First-principles data

Formula	Space group	System	Theory	Remark	Result	expt.
TiV3O6	R3	-	DFT (PBEsol)	-	magnetic moment 0.12 μB per atom	-
VW2MoS8	P3m1	external pressure of 1 GPa	DFT (PBE)	-	magnetic moment 0.06 μB per atom	-
Nb6InSn	Pm-3	-	PET-OMat-S (machine-learned potential)	-	formation energy per atom -0.07 eV atom⁻¹	-
RuRhAl2	P4/mmm	[110] axis strained uniaxially by -2%	MACE-MPA-0 (machine-learned potential)	-	frequency of the lowest Γ-point optical mode (negative values denote imaginary frequencies) 132.8 cm-1	-
MgGePBi	R3m	[1-100] axis strained uniaxially by +0.8%	PET-OMat-S (machine-learned potential)	-	average volume per atom 27.0 A^3/atom	-
Ge9Si	R3m	+3% biaxial (10-10) strain at constant perpendicular cell length	DFT (PBE)	-	total energy per atom referenced to zero strain 18.01 meV atom⁻¹; average in-plane stress (tensile positive) 3.937 GPa	-
In2GaAlS5O	Cm	-	optB88-vdW	doubtful: it includes the strain energy of another functional's geometry	formation energy per atom -0.98 eV atom⁻¹	-
rock-salt SnS	Fm-3m	-	DFT (PBEsol)	-	bulk modulus B 61 GPa	SnS (alpha): bulk modulus 36.6 GPa
CdSnHg2Se4	Pmmm	(001)-plane biaxial strain: -1.5%	MACE-MPA-0 (machine-learned potential)	-	total energy per atom referenced to zero strain 2.635 meV atom⁻¹; average in-plane stress (tensile positive) -1.130 GPa	-
AlOCl	-	atomically thin sheet	PBE+U	-	IP 7.86 eV	-
YAl2	Fd-3m	lattice fixed to that of LuAl2	PET-OMAD-S (machine-learned potential)	without LO-TO splitting	highest Γ-point phonon frequency 420 cm-1	-
wurtzite AlSb	-	-	GW (G0W0 from PBE)	-	calculated smallest direct gap 1.440 eV	AlSb (zincblende, F-43m): smallest direct gap 2.22 eV (298 K, electroreflectance)